Calculated properties

We ran PBE on ScAlPAs (space group Pmn21) and found that its theoretical band gap is 0.00 eV. We ran r2SCAN on a (110)-oriented surface of beta-silicon carbide (H-capped slab of thickness 12.4 Å) and found that its theoretical band gap is 2.22 eV. Experimentally, bulk SiC (3C, F-43m) has a band gap of 2.2 eV (bulk).